Compound  Space group  Case  Theory  Result
PtTeCl2  P-1  sheet, 2L  rVV10  electron affinity 5.82 eV
Na2CdTiO4  I-4  point defect Pb_Na (site 2 of 2), with 25% lead  DD-r2SCANH  calculated widest gap near the Fermi level 2.744 eV; calculated gap between filled and empty levels 1.526 eV; net spin moment of the cell 1 μB; largest spin moment on one atom 0.151 μB